Crystal & Symmetry & System & Theory & Remark & Substitution energy [eV] \\
\hline
C15 TiCo$_{2}$ & - & As at the Ti position, site fraction 1/8 & DFT-LDA & doubtful & 1.24 \\
barium niobium oxide (BaNb$_{7}$O$_{9}$) & P4/mmm & C at the O position (site 1 of 4), site fraction 1/18 & GGA-PBEsol & - & 5.83 \\
pavonite (AgBi$_{3}$S$_{5}$) & - & Sb at the Bi position (site 1 of 3), site fraction 1/18 & r2SCAN meta-GGA & - & 0.41 \\
indium tin telluride (InSnTe) & - & Ga at the Sn position in a sheet, site fraction 1/8 & HSE06 hybrid DFT & doubtful: it includes the strain energy of another functional's geometry & 0.30 \\
Mg4AuSn & R-3m & Ga substituting for Mg (10-fold site), 1 in 16 & MACE-MPA-0 (machine-learned potential) & - & 0.16 \\
tungsten diarsenide & C2/m & Li at the W position, site fraction 1/12 & GGA-PBEsol & - & -0.38 \\
Sc$_{4}$P$_{3}$Te & P6$_{3}$/mmc & S at the P position (site 1 of 2), site fraction 1/18 & r2SCAN meta-GGA & - & -1.11 \\
post-perovskite magnesium metagermanate & Cmcm & Ni at the Ge position, site fraction 1/6 & HSE06 hybrid DFT & - & 3.00 \\